Calculated properties

[HSE06 on r2SCAN geometries] amorphous Ga2O3, Ga atom (bonded to 4 O; 2.65 Å from the defect) at interstitial H (charge -1; as a hydroxyl; nearest metals Ga at 2.5 Å, Ga at 2.5 Å, Ga at 2.6 Å, Ga at 2.7 Å and Ga at 2.7 Å) (remark: such values missed their lab check; a learned potential made the glass; metals trap two of the electrons, and in HSE06 such forms are almost never as stable as charge +1; includes a lasting rearrangement of the glass; the sign means little, as η is near 1): gallium-71 quadrupolar coupling C_Q = -12.4 MHz
[r2SCAN] amorphous Ga-Zn-O with Ga:Zn = 2:1, Ga atom (bonded to 4 O; 2.40 Å from the defect) at an O vacancy holding one H (charge +1; as H on metal; the missing O was bonded to 3 Ga; nearest metals Ga at 1.9 Å, Ga at 2.4 Å, Ga at 2.6 Å, Ga at 3.0 Å and Zn at 3.3 Å) (remark: such values missed their lab check; a learned potential made the glass; includes a lasting rearrangement of the glass; the sign means little, as η is near 1): gallium-71 quadrupolar coupling C_Q = 14.4 MHz, EFG tensor asymmetry = 0.90
[HSE06 on r2SCAN geometries] amorphous In-Ga-Zn oxide (In:Ga:Zn = 1:3:6), Ga atom (bonded to 5 O at 1.86 to 2.03 Å), defect-free, quenched sample 2 (remark: such values missed their lab check; a learned potential made the glass): gallium-71 quadrupolar coupling C_Q = -13.6 MHz
[HSE06 on r2SCAN geometries] a-InGaZnO4 (low density, 5.53 g/cc), Ga atom (bonded to 4 O at 1.84 to 1.87 Å), defect-free, melt-quenched sample 2 (remark: such values missed their lab check; a learned potential made the glass): gallium-71 quadrupolar coupling C_Q = -10.5 MHz
[r2SCAN] amorphous In-Ga oxide (In:Ga = 2:1), Ga atom (bonded to 5 O; to 4 O without the defect; 2.37 Å from the defect) at interstitial H (charge +1; as a hydroxyl; nearest metals Ga at 2.4 Å, In at 2.4 Å, Ga at 2.6 Å, Ga at 2.6 Å and In at 2.8 Å) (remark: such values missed their lab check; a learned potential made the glass; includes a lasting rearrangement of the glass): gallium-71 quadrupolar coupling C_Q = -27.1 MHz, EFG tensor asymmetry = 0.30
[r2SCAN] amorphous In-Ga-O with In:Ga = 1:2, Ga atom (bonded to 5 O; 3.97 Å from the defect) at an O vacancy holding two H (charge 0; as two H on metals; the missing O was bonded to 4 Ga; nearest metals Ga at 1.6 Å, Ga at 2.1 Å, Ga at 2.3 Å, Ga at 2.3 Å and Ga at 3.2 Å) (remark: such values missed their lab check; a learned potential made the glass): gallium-71 quadrupolar coupling C_Q = -18.4 MHz, EFG tensor asymmetry = 0.67
[LAK on r2SCAN geometries] amorphous mixed oxide of indium, gallium and zinc in the atomic proportions 2:1:1, Ga atom (bonded to 4 O at 1.83 to 1.91 Å), defect-free, melt-quenched sample 6 (remark: such values missed their lab check; a learned potential made the glass): gallium-71 quadrupolar coupling C_Q = -15.4 MHz
[r2SCAN] amorphous In-Ga oxide (In:Ga = 1:5), Ga atom (bonded to 4 O at 1.81 to 1.90 Å), defect-free, quenched sample 2 (remark: such values missed their lab check; a learned potential made the glass): gallium-71 quadrupolar coupling C_Q = 10.9 MHz, EFG tensor asymmetry = 0.63
[r2SCAN] amorphous mixed oxide of indium, gallium and zinc in the atomic proportions 1:2:1, Ga atom (bonded to 4 O; 2.20 Å from the defect) at an O vacancy holding one H (charge +1; as H on metal; the missing O was bonded to 3 In and 1 Ga; nearest metals In at 1.9 Å, In at 2.5 Å, In at 2.6 Å, Ga at 2.7 Å and Zn at 3.0 Å) (remark: such values missed their lab check; a learned potential made the glass; includes a lasting rearrangement of the glass): gallium-71 quadrupolar coupling C_Q = -21.1 MHz, EFG tensor asymmetry = 0.40
[LAK on r2SCAN geometries] amorphous mixed oxide of indium, gallium and zinc in the atomic proportions 1:3:2, Ga atom (bonded to 5 O; to 6 O without the defect; 2.15 Å from the defect) at an O vacancy (charge +2; the missing O was bonded to 2 In, 1 Ga and 1 Zn; nearest metals In at 2.1 Å, Ga at 2.2 Å, Zn at 2.5 Å, Zn at 3.6 Å and In at 3.6 Å) (remark: such values missed their lab check; a learned potential made the glass): gallium-71 quadrupolar coupling C_Q = 26.0 MHz
[r2SCAN] amorphous Ga-Zn-O with Ga:Zn = 5:1, Ga atom (bonded to 5 O; 3.86 Å from the defect) at interstitial H (charge -1; as a hydroxyl; nearest metals Ga at 2.3 Å, Zn at 2.4 Å, Ga at 2.5 Å, Ga at 2.6 Å and Ga at 2.7 Å) (remark: such values missed their lab check; a learned potential made the glass; metals trap two of the electrons, and in HSE06 such forms are almost never as stable as charge +1; includes a lasting rearrangement of the glass): gallium-71 quadrupolar coupling C_Q = 16.3 MHz, EFG tensor asymmetry = 0.07
[HSE06 on r2SCAN geometries] amorphous In-Ga-Zn oxide (In:Ga:Zn = 1:1:2), Ga atom (neighbours O at 1.85, 1.86, 1.87 and 1.90 Å; nearest metal Zn at 2.85 Å; 2.44 Å from the defect) at interstitial H (charge +1; as a hydroxyl; nearest metals Ga at 2.4 Å, Zn at 2.6 Å, Zn at 2.8 Å, Ga at 2.8 Å and In at 3.0 Å) (remark: such values missed their lab check; a learned potential made the glass): gallium-71 quadrupolar coupling C_Q = -19.1 MHz, EFG tensor asymmetry = 0.65
[HSE06 on r2SCAN geometries] amorphous In-Ga-O with In:Ga = 1:1, Ga atom (bonded to 4 O; 3.52 Å from the defect) at an O vacancy holding one H (charge +1; as H on metal; the missing O was bonded to 2 In and 1 Ga; nearest metals In at 1.8 Å, In at 2.0 Å, Ga at 2.8 Å, In at 3.6 Å and Ga at 3.7 Å) (remark: such values missed their lab check; a learned potential made the glass; includes a lasting rearrangement of the glass): gallium-71 quadrupolar coupling C_Q = -4.1 MHz
[HSE06 on r2SCAN geometries] amorphous mixed oxide of indium, gallium and zinc in the atomic proportions 1:1:4, Ga atom (neighbours O at 1.85, 1.86 and 1.88 Å; H at 1.60 Å; nearest metal In at 2.97 Å; 1.6 Å from the defect) at an O vacancy holding one H (charge -1; as H on metal; the missing O was bonded to 1 In, 1 Ga and 1 Zn; nearest metals Ga at 2.0 Å, In at 2.1 Å, Zn at 2.4 Å, In at 3.2 Å and Zn at 3.5 Å) (remark: such values missed their lab check; a learned potential made the glass; it may ionize in a larger cell; metals trap two of the electrons, and in HSE06 such forms are almost never as stable as charge +1): gallium-71 quadrupolar coupling C_Q = 13.4 MHz, EFG tensor asymmetry = 0.42
[r2SCAN] amorphous In-Ga-Zn oxide (In:Ga:Zn = 3:1:2), Ga atom (bonded to 5 O at 1.80 to 1.99 Å), defect-free, quenched sample 6 (remark: such values missed their lab check; a learned potential made the glass): gallium-71 quadrupolar coupling C_Q = -6.5 MHz, EFG tensor asymmetry = 0.72
[LAK on r2SCAN geometries] amorphous mixed oxide of indium, gallium and zinc in the atomic proportions 2:3:1, Ga atom (neighbours O at 1.80, 1.85, 1.89 and 1.89 Å; nearest metal Ga at 2.91 Å; 2.92 Å from the defect) at interstitial H (charge +1; as a hydroxyl; nearest metals Ga at 2.6 Å, Zn at 2.6 Å, Ga at 2.6 Å, Ga at 2.9 Å and Ga at 3.3 Å) (remark: such values missed their lab check; a learned potential made the glass; the sign means little, as η is near 1): gallium-71 quadrupolar coupling C_Q = -13.8 MHz, EFG tensor asymmetry = 0.99
[LAK on r2SCAN geometries] amorphous mixed oxide of indium, gallium and zinc in the atomic proportions 1:4:1, Ga atom (bonded to 4 O; 3.34 Å from the defect) at an O vacancy (charge +2; the missing O was bonded to 1 In and 2 Ga; nearest metals Ga at 2.4 Å, In at 2.5 Å, Ga at 2.9 Å, Ga at 2.9 Å and Ga at 3.3 Å) (remark: such values missed their lab check; a learned potential made the glass; the sign means little, as η is near 1): gallium-71 quadrupolar coupling C_Q = -18.1 MHz